Simulation summary

Q: What does LAK on r²SCAN geometries give for an O atom (bonded to 4 In; 3.26 Å from the defect) at an O vacancy (charge 0; the missing O was bonded to 4 In; nearest metals In at 2.0 Å, In at 2.1 Å, In at 2.5 Å, In at 2.5 Å and Ga at 3.5 Å) in low-density a-InGaZnO4 (ρ = 5.53 g/cm³) (remark: such values missed their lab check; a learned potential made the glass)?
A: The ¹⁷O C_Q is -2.65 MHz.